Computed values

Calculations on a missing sulfur atom with 2 added hydrogen atoms near the monolayer-MoS<sub>2</sub>/amorphous-HfO<sub>2</sub> interface (1.5 Å inside the MoS<sub>2</sub> monolayer, measured from interface 1) with r2SCAN+rVV10 (remark: one site in one model; shallow levels aren't counted; the passivant doesn't stay bonded at the defect; its depth differs with its charge; a broken-symmetry spin state) yield an equilibrium charge state at E<sub>F</sub> = E<sub>VBM</sub> of monolayer MoS<sub>2</sub> of 2 e and a ground-state defect charge q with ε<sub>F</sub> at the monolayer MoS<sub>2</sub> conduction-band minimum of 0.00 e.